First-principles data

Al3 Au2 Ga1 Ti2 in Fmmm, #69 by r2SCAN → volume 15.7 Å³/atom